{"formula": "ZnNbSc₂", "sg": "P4/mmm, No. 123", "case": "(110)-oriented surface, thickness t = 6.5 Å", "xc": "HSE03", "remark": "doubtful: it includes the strain energy of another functional's geometry", "surface energy [J/m^2]": 1.3}
{"formula": "WTa₃", "sg": "P4/mmm, No. 123", "case": "substitutional Hf on the W site, 1-in-8 replacement", "xc": "GGA-PBEsol", "substitutional energy [eV]": 0.6}
{"formula": "Na3ScF6", "sg": "P21/c", "case": "(001) surface, 4.1 Å film", "xc": "r2SCAN meta-GGA", "surface energy [J/m^2]": 0.5}
{"formula": "Al₂GaBAs₄", "sg": "R3m, No. 160", "case": "substitutional Ge on the Ga site, 1-in-4 replacement", "xc": "r2SCAN meta-GGA", "remark": "doubtful", "substitutional energy [eV]": 1.6}
{"formula": "GaTa₄Hf₄Si₃", "sg": "P2, No. 3", "xc": "r2SCAN meta-GGA", "theoretical density [g/cm^3]": 12.70, "average nearest-neighbor distance [Å]": 2.655, "length of lattice vector a [Å]": 5.147, "unit-cell parameter b [Å]": 6.349, "length of lattice vector c [Å]": 6.367, "∠(a, c) of the conventional cell [deg]": 90.11}
{"formula": "CuAuK₄As₂", "sg": "C2/m, No. 12", "case": "neutral K-site vacancy, 32 atoms per supercell, pure elements as reference", "xc": "HSE06 hybrid DFT", "remark": "doubtful: it includes the strain energy of another functional's geometry", "ΔEf [eV]": 1.6}
{"formula": "SrLiP", "sg": "P6₃/mmc, No. 194", "case": "(112̄0)-oriented surface, thickness t = 10.9 Å", "xc": "rVV10", "EA [eV]": 2.8}
{"formula": "Ti₂Ca₂S₃O₃", "sg": "Fmm2, No. 42", "xc": "MACE-MPA-0 (machine-learned potential)", "enthalpy of formation [eV atom⁻¹]": -2.4}
{"formula": "Sn₃Ge₄Se₂Te₅", "sg": "Cm, No. 8", "case": "substitutional S on the Te site (site 4 of 5), doped with 20% sulfur", "xc": "HSE06 hybrid DFT", "calculated max. energy gap near EF [eV]": 0.292, "calculated HOMO-LUMO energy gap ΔEHL [eV]": 0.292}
{"formula": "AuNiBi2", "sg": "P-3m1", "case": "(10-10) surface, 15.0 Å film", "xc": "HSE06 hybrid DFT", "work function [eV]": 4.2}
{"formula": "Al₂Pt₅Mg", "sg": "I4/mmm, No. 139", "case": "(100)-oriented surface, thickness t = 6.0 Å", "xc": "GGA-PBEsol", "calculated electronic band gap [eV]": 0.0}
{"formula": "Ga₂In₅P₃As₄", "sg": "Cm, No. 8", "case": "neutral As-site vacancy (site 2 of 4), 42-atom supercell", "xc": "HSE06 hybrid DFT", "calculated max. energy gap near EF [eV]": 0.218, "calculated HOMO-LUMO energy gap ΔEHL [eV]": 0.000}
{"formula": "Hf2PbC", "sg": "P63/mmc", "case": "N substituting for C, 1 in 8", "xc": "r2SCAN meta-GGA", "remark": "doubtful", "substitutional energy [eV]": -0.9}
{"formula": "CsCl-type rhodium aluminide", "case": "substitutional Mo on the Al site, 1-in-16 replacement", "xc": "SOGGA", "density of states within about 0.4 eV of the Fermi energy [states/eV per atom]": 0.500, "electron spin polarization in an energy window around EF [%]": 17.26, "highest spin magnetic moment among all atomic sites [Bohr magnetons]": 1.153}
{"formula": "NiRhLaP₂", "sg": "P4/nmm, No. 129", "xc": "r2SCAN meta-GGA", "cell volume per atom [Å^3/atom]": 16}
{"formula": "LaPO4", "sg": "P21/c", "case": "Cl substituting for O (site 2 of 4), 1 in 16", "xc": "HSE06 hybrid DFT", "remark": "doubtful: two programs disagree under PBEsol", "unit-cell parameter b [Å]": 8.217, "mean dopant–nearest-neighbour distance [Å]": 2.797}
{"formula": "AgCu19", "sg": "P-1", "case": "Li substituting for Cu (site 9 of 10), 1 in 38", "xc": "GGA-PBEsol", "density of states within about 0.4 eV of the Fermi energy [states/eV per atom]": 0.294}
{"formula": "Al₃Ga₂N₄P", "sg": "I4̄m2, No. 119", "xc": "GGA-PBEsol", "density of states within about 0.4 eV of the Fermi energy [states/eV per atom]": 0.034}
{"formula": "RuU₂C₂", "sg": "I4/mmm, No. 139", "xc": "r2SCAN meta-GGA", "density of states within about 0.4 eV of the Fermi energy [states/eV per atom]": 0.932, "electron spin polarization in an energy window around EF [%]": 61.79, "highest spin magnetic moment among all atomic sites [Bohr magnetons]": 0.889}
{"formula": "Zn2ZrF8", "sg": "C2/m", "xc": "HSE06 hybrid DFT", "cell volume per atom [Å^3/atom]": 13}
{"formula": "B20 AlPt", "case": "substitutional Zn on the Pt site, 1-in-16 replacement", "xc": "GGA-PBEsol", "substitutional energy [eV]": 1.7}
{"formula": "MoNb₂Hf", "sg": "P4/mmm, No. 123", "case": "substitutional Pb on the Nb site, 1-in-16 replacement", "xc": "r2SCAN+rVV10", "density of states within about 0.4 eV of the Fermi energy [states/eV per atom]": 1.037}
{"formula": "Ni₄Pd₄Pt", "sg": "I4/mmm, No. 139", "case": "(110)-oriented surface, thickness t = 11.3 Å", "xc": "PET-OMat-S (machine-learned potential)", "surface energy [J/m^2]": 1.6}
{"formula": "Al₁₈Ni₃TiTa₂", "sg": "C2, No. 5", "xc": "r2SCAN+rVV10", "density of states within about 0.4 eV of the Fermi energy [states/eV per atom]": 0.344}